Simulation summary

Q: What does r²SCAN+rVV10 give for a neutral Mg atom on Al's site in pristine AlN(11-20) (1.07 nm² supercell) (remark: a state is metallic, and so sensitive to the k-mesh)?
A: The mean length of the Mg atom's bonds to the host (in the third atomic layer) is 2.05 Å.